[HSE06] SnCs2BrI3 (space group Immm), (100) slab, 14.4 Å film: electron affinity = 3.10 eV
[r2SCAN+SOC] Hf5Ti3C8 (space group P1), neutral C vacancy (site 7 of 8), 48-atom cell, from the pure elements (remark: doubtful: it includes the strain energy of another functional's geometry): formation energy = 0.96 eV